{"formula": "WSi2", "sg": "I4/mmm", "case": "F trapped at a vacancy of Si, F next to 1 W and 4 Si", "xc": "r2SCAN meta-GGA", "vibrational energy ħω of F in the fixed host (lowest of three modes) [meV]": 23, "vibrational energy ħω of F in the fixed host (middle of three modes) [meV]": 23, "vibrational energy ħω of F in the fixed host (highest of three modes) [meV]": 51}
{"formula": "AlTi2C", "sg": "P6_3/mmc", "case": "fluorine interstitial, most stable position, F coordination: 3 Al + 2 Ti", "xc": "r2SCAN meta-GGA", "vibrational energy ħω of F in the fixed host (lowest of three modes) [meV]": 21, "vibrational energy ħω of F in the fixed host (middle of three modes) [meV]": 21, "vibrational energy ħω of F in the fixed host (highest of three modes) [meV]": 35}